hexagonal HfTe [#186] | SCAN | energy relative to the P-6m2 structure: 533.2 meV/atom
RuB [Immm] | HSE06 (remark: doubtful: it includes the strain energy of another functional's geometry) | energy relative to the P-6m2 structure: 26.75 meV/atom
cubic HfSe [#216] | HSE06 (remark: doubtful: it includes the strain energy of another functional's geometry) | energy relative to the P-6m2 structure: 967.0 meV/atom
rhombohedral MgZnO2 [#166] | rigid-ion Morse (force field) | energy relative to the P-6m2 structure: -69.59 meV/atom
tetragonal CaY3 [#123] | PET-OMat-S (machine-learned potential) | energy relative to the P-6m2 structure: 25.54 meV/atom
hexagonal ZrTe [#186] | r2SCAN+SOC (remark: doubtful: it includes the strain energy of another functional's geometry) | energy relative to the P-6m2 structure: 578.5 meV/atom